Computed values

half-Heusler magnesium silver antimonide, (2 1 0) facet by r²SCAN → surface energy 0.7 J/m^2